Computed values

Compound, Symmetry, Functional, Result
cubic Cu₃MgMn₄O₁₂, "Im3̄, no. 204", r2SCAN+U, depth of the other spin channel's band edge below the valence band maximum 0.43 eV; energy of the other spin channel's band edge above the conduction band minimum 1.31 eV
hexagonal YZrRu, "P6̄2m, no. 189", DFT (r2SCAN), R at λ = 450 nm 53 %; R at λ = 550 nm 55 %; R at λ = 633 nm 53 %; R at λ = 650 nm 52 %
TiW, Fd-3m, DFT (r2SCAN), bandgap calculated with spin–orbit coupling (SOC) 0.00 eV
monoclinic CsGaS₃, "P2₁/c, no. 14", r2SCAN+rVV10, Cs 5p PDOS per atom integrated over occupied states 6.0; occupied Cs 5p band center relative to the valence band maximum -7.83 eV; Ga 4s PDOS per atom integrated over occupied states 1.0; occupied Ga 4s band center relative to the valence band maximum -7.39 eV; Ga 4p PDOS per atom integrated over occupied states 1.7; S 3p PDOS per atom integrated over occupied states 4.6